DFT results

With HSE, we obtain for Bi_Hf in zircon-type HfSiO4 (charge 0, spin 1/2, about D2d symmetry, nucleus: Si with 4 O at 1.62 to 1.63 Å, 3.03 Å from the atom with the most spin, mean of 2 alike) (remark: the isotropic part lacks core polarization) a ²⁹Si a_iso of 5.26 MHz and an A_dip(²⁹Si) (A∥ = A_iso + 2A_dip) of -0.54 MHz.